Simulation summary

[r²SCAN + transition-state theory with r²SCAN vibrations] CaSi in Cmcm, orthorhombic, Si vacancy (remark: this method missed its lab check on diffusion in compounds; uses lower magnetic states in which it wasn't relaxed): base-10 logarithm of the c-axis defect diffusivity in cm²/s at 300 °C = -8.7
[CCSD(T)//ωB97X-D3(BJ)] the gas-phase dissociation MnCl(CO) → MnCl + CO (remark: not checked against measurements; spin-contaminated): D_0 = 0.38 eV